- diamond cubic Si (Fd-3m), Sb on Si's site next to interstitial H, charge 0, C3v symmetry, atom: the defect's H, with 1 Si as neighbours: r²SCAN highest local vibrational mode (LVM) frequency with only this atom allowed to move 1713 cm⁻¹, Einstein wavenumber along the intermediate principal axis (all other atoms fixed) 799 cm⁻¹, Einstein wavenumber along the softest principal axis (all other atoms fixed) 797 cm⁻¹